Crystal & Space group & experiment & Functional & Remark & Formation energy [eV per atom] \\
\hline
Al$_5$Ni$_2$Ru$_3$ & P2/m & - & r2SCAN+rVV10 & doubtful: it includes the strain energy of another functional's geometry & -0.76 \\
Sn$_2$IrRhBa & I$\bar{4}$m2 & - & r2SCAN+SOC & - & -0.56 \\
Zr2InAl & I4/mmm & - & r2SCAN & - & -0.45 \\
CuNiYLa & F$\bar{4}$3m & - & LDA & doubtful: it includes the strain energy of another functional's geometry & -0.16 \\
Y$_3$Si$_4$ & Cmcm & - & PET-MAD-S 1.6 (machine-learned potential) & - & -0.76 \\
HfZrMo2Si2 & Pmn21 & - & r2SCAN & - & -0.75 \\
ordered Cs$_{0.5}$Rb$_{0.25}$K$_{0.25}$CdP & C2/m & - & PET-OMat-S (machine-learned potential) & - & -0.33 \\
MnHf & Fd$\bar{3}$m & - & r2SCAN+rVV10 & doubtful: it includes the strain energy of another functional's geometry & -0.01 \\
Pt$_2$SnVSe$_8$ & C2/m & - & HSE06 & doubtful: it includes the strain energy of another functional's geometry & -0.50 \\
Cu$_3$NiCo & R3m & - & SOGGA & doubtful: it includes the strain energy of another functional's geometry & 0.07 \\
K3ScF6 & C2/m & - & HSE06 & - & -3.45 \\
Zn8InGa3Mg4 & P-1 & - & LDA & doubtful: it includes the strain energy of another functional's geometry & 0.05 \\
AlRu$_4$Ta$_3$ & P4/mmm & - & r2SCAN+SOC & doubtful: it includes the strain energy of another functional's geometry & -0.55 \\
WV$_3$O$_8$ & Immm & - & PBEsol & - & -2.38 \\
GaTi$_2$N & R3m & - & LDA & doubtful: it includes the strain energy of another functional's geometry & -1.48 \\
SnGa$_2$I$_6$ & R3 & - & r2SCAN+D3(BJ) & - & -0.79 \\
In$_3$NiPt$_2$La$_3$ & P$\bar{6}$2m & - & r2SCAN & - & -0.93 \\
GaNi$_2$Mg & P4/mmm & - & r2SCAN & - & -0.29 \\
NiIr$_2$Ru$_3$ & P3m1 & - & HSE06 & doubtful: it includes the strain energy of another functional's geometry & 0.09 \\
spinel magnesium orthogermanate & - & - & MACE-MPA-0 (machine-learned potential) & - & -2.48 \\
Al3InPAsSb2 & Amm2 & - & LDA & doubtful: it includes the strain energy of another functional's geometry & -0.23 \\
ordered Sn$_{0.5}$Ge$_{0.5}$Sb$_2$Te$_4$ & Pm & - & LDA & doubtful: it includes the strain energy of another functional's geometry & -0.08 \\
CsO$_3$Br & R3m & formation enthalpy = -376 kJ/mol (hexagonal) & PBEsol+D3 & doubtful: it includes the strain energy of another functional's geometry & -0.88 \\
ordered W$_{0.5}$Mo$_{0.5}$STe & Pm & - & r2SCAN+rVV10 & doubtful: it includes the strain energy of another functional's geometry & -0.54 \\